Simulation summary

According to PET-OMat-S (machine-learned potential), Ru3Ir (P-3m1) (+1% biaxial strain in the (11-20) plane) has a ΔE vs. the undeformed cell of 5.392 meV per atom and an average of the two in-plane principal stresses (tension taken as positive) of 6.103 GPa.

According to MACE-MPA-0 (machine-learned potential), CoMnV2O7 (C2) (-1.5% uniaxial strain along [010]) has a ΔE vs. the undeformed cell of 0.709 meV per atom and a tension-positive uniaxial stress of -1.116 GPa.

At the MACE-MPA-0 (machine-learned potential) level, CaCu5-type Co₅La (-0.5% uniaxial strain along [1-100]) shows a ΔE vs. the undeformed cell of 0.040 meV per atom and a tension-positive uniaxial stress of -0.185 GPa.

At the PET-OMat-S (machine-learned potential) level, Co3Au3Sn2 (P-6m2) (+3% biaxial strain in the (0001) plane) shows a ΔE vs. the undeformed cell of 9.314 meV per atom and an average of the two in-plane principal stresses (tension taken as positive) of 2.812 GPa.

At the DFT-PBE level, AgLaPb₅ (P4/mmm) (+1.5% biaxial strain in the (001) plane, other dimensions held) (remark: doubtful) shows a ΔE vs. the undeformed cell of 3.719 meV per atom.

At the PET-MAD-S 1.6 (machine-learned potential) level, B20 CoSi (+1% biaxial strain in the (111) plane) shows a ΔE vs. the undeformed cell of 2.790 meV per atom and an average of the two in-plane principal stresses (tension taken as positive) of 4.131 GPa.

According to MACE-MPA-0 (machine-learned potential), BiMn₂O₆Sc (R3) (-2.4% biaxial strain in the (0001) plane) has a ΔE vs. the undeformed cell of 12.09 meV per atom and an average of the two in-plane principal stresses (tension taken as positive) of -6.654 GPa.

At the SevenNet-0+D3(BJ) (machine-learned potential) level, ordered Sb₂S₁.₅Te₁.₅ (C2/m) (-1.2% uniaxial strain along [001]) shows a ΔE vs. the undeformed cell of 0.399 meV per atom and a tension-positive uniaxial stress of -0.368 GPa.

At the DFT-PBEsol level, AlGa₂O₆Sc (R3) (-1.2% uniaxial strain along [0001]) shows a ΔE vs. the undeformed cell of 1.242 meV per atom and a tension-positive uniaxial stress of -3.079 GPa.

According to PET-OMat-S (machine-learned potential), h-MgO (P6₃/mmc) (-2.4% biaxial strain in the (11-20) plane) has a ΔE vs. the undeformed cell of 7.438 meV per atom and an average of the two in-plane principal stresses (tension taken as positive) of -4.360 GPa.

At the DFT-PBEsol level, AlBaHSi (P3m1) (+3% biaxial strain in the (10-10) plane) shows a ΔE vs. the undeformed cell of 10.83 meV per atom and an average of the two in-plane principal stresses (tension taken as positive) of 2.847 GPa.

According to DFT-PBEsol, AlCu (P4/mmm) (+1.5% biaxial strain in the (001) plane) (remark: doubtful) has a ΔE vs. the undeformed cell of 2.664 meV per atom.

According to DFT-PBEsol, ClI₂K₃ (P3̄m1) (-2.4% biaxial strain in the (11-20) plane) has a ΔE vs. the undeformed cell of 3.563 meV per atom and an average of the two in-plane principal stresses (tension taken as positive) of -0.645 GPa.

At the DFT-PBEsol level, A-type Lu2O3 (P-3m1) (-0.75% biaxial strain in the (0001) plane) shows a ΔE vs. the undeformed cell of 1.505 meV per atom and an average of the two in-plane principal stresses (tension taken as positive) of -2.349 GPa.

According to MEAM (force field), Al₃Co (P4/mmm) (+2.4% biaxial strain in the (001) plane, other dimensions held) has a ΔE vs. the undeformed cell of 13.93 meV per atom and an average of the two in-plane principal stresses (tension taken as positive) of 6.221 GPa.

At the MACE-MPA-0 (machine-learned potential) level, WMo (Cmmm) (+0.5% uniaxial strain along [001]) shows a ΔE vs. the undeformed cell of 0.410 meV per atom and a tension-positive uniaxial stress of 1.655 GPa.

According to DFT-PBE, a 2D sheet of ordered Sn₀.₅Ge₀.₅Sb₂Te₄ (+0.8% uniaxial strain in its plane, at right angles to a shortest lattice vector) has a ΔE vs. the undeformed cell of 0.319 meV per atom and a 2D uniaxial stress σ (positive in tension) of 0.586 N/m.

According to PET-MAD-S 1.6 (machine-learned potential), In₂N₃Y (C2/c) (-4.5% biaxial strain in the (001) plane) has a ΔE vs. the undeformed cell of 65.45 meV per atom and an average of the two in-plane principal stresses (tension taken as positive) of -19.05 GPa.

At the MEAM (force field) level, CoCu (Pmm2) (-0.75% biaxial strain in the (001) plane) shows a ΔE vs. the undeformed cell of 0.974 meV per atom and an average of the two in-plane principal stresses (tension taken as positive) of -1.885 GPa.

At the DFT-r2SCAN level, a 2D sheet of Sb₂Se₂Te (-3% biaxial strain in its plane) shows a ΔE vs. the undeformed cell of 16.64 meV per atom and an average in-plane stress (tensile positive) of -3.129 N/m.

According to MACE-MPA-0 (machine-learned potential), Co₂Cu₂Ni (R3m) (-1% biaxial strain in the (0001) plane) has a ΔE vs. the undeformed cell of 2.702 meV per atom and an average of the two in-plane principal stresses (tension taken as positive) of -3.916 GPa.

At the PBE+D3(BJ) level, ordered Ga₀.₅Al₀.₅P₀.₅Sb₀.₅ (P3m1) (+1% biaxial strain in the (0001) plane) shows a ΔE vs. the undeformed cell of 2.016 meV per atom and an average of the two in-plane principal stresses (tension taken as positive) of 1.312 GPa.

According to PBE+D3(BJ), ordered Ge₀.₅Si₀.₅O₂ (Cmmm) (+2% biaxial strain in the (001) plane, other dimensions held) has a ΔE vs. the undeformed cell of 10.14 meV per atom and an average of the two in-plane principal stresses (tension taken as positive) of 9.264 GPa.

According to r2SCAN+D3(BJ), trigonal Se (+0.5% biaxial strain in the (0001) plane) has a ΔE vs. the undeformed cell of 0.022 meV per atom and an average of the two in-plane principal stresses (tension taken as positive) of 0.098 GPa.

At the DFT-PBEsol level, Co₆Ge₆Hf (P6/mmm) (-2.4% biaxial strain in the (0001) plane) (remark: doubtful) shows a ΔE vs. the undeformed cell of 18.71 meV per atom.

According to MACE-MPA-0+D3(BJ) (machine-learned potential), AsB₂Sb (P4̄m2) (-2% biaxial strain in the (001) plane) has a ΔE vs. the undeformed cell of 7.023 meV per atom and an average of the two in-plane principal stresses (tension taken as positive) of -3.694 GPa.

At the DFT-PBEsol level, O₂Ti (P3₂21) (+1.2% biaxial strain in the (11-20) plane) shows a ΔE vs. the undeformed cell of 1.364 meV per atom and an average of the two in-plane principal stresses (tension taken as positive) of 1.059 GPa.

At the DFT-PBEsol level, AgBiBr₆Cs₂ (P4/mmm) (+4.5% uniaxial strain along [100], other dimensions held) shows a ΔE vs. the undeformed cell of 9.593 meV per atom and a tension-positive uniaxial stress of 1.863 GPa.

According to rev-vdW-DF2, As₃Cl₃Sn₂Sr₂ (Cm) (-2.25% biaxial strain in the (100) plane, other dimensions held) has a ΔE vs. the undeformed cell of 7.341 meV per atom and an average of the two in-plane principal stresses (tension taken as positive) of -1.856 GPa.

According to MACE-MPA-0 (machine-learned potential), CoFeNi (Amm2) (+1.5% biaxial strain in the (001) plane) has a ΔE vs. the undeformed cell of 4.824 meV per atom and an average of the two in-plane principal stresses (tension taken as positive) of 4.366 GPa.

At the PET-OMAD-S (machine-learned potential) level, Cr3Ir (Pm-3n) (-0.8% uniaxial strain along [110]) shows a ΔE vs. the undeformed cell of 0.574 meV per atom and a tension-positive uniaxial stress of -1.899 GPa.

According to DFT-PBE, O₆Si₂Sn (C2) (-1% uniaxial strain along [100]) has a ΔE vs. the undeformed cell of 0.283 meV per atom and a tension-positive uniaxial stress of -0.429 GPa.